Compound	Space group	Case	Theory	Remark	Surface formation energy [J/m^2]
WGeSi	I4mm	(100) surface plane, 6.6 Å film	WC	doubtful: it includes the strain energy of another functional's geometry	2.59